Calculated properties

Compound; Theory; Remark; Ea from the adsorbed reactant [eV]; Transition-state energy referenced to the vapour-phase reactant [eV]
the reaction AlH3(N(CH3)3)* → AlH2(N(CH3)3)* + H* on Al-terminated Ni2Al3(10-11); rev-vdW-DF2; this method missed its lab check; 0.49; -1.58